Li4(PO4)F (space group P21); DFT (r2SCAN); mass per unit volume: 2.44 g/cm³; E_hull (compound itself excluded from the hull): 4 meV atom⁻¹; cohesive energy: 4.89 eV/atom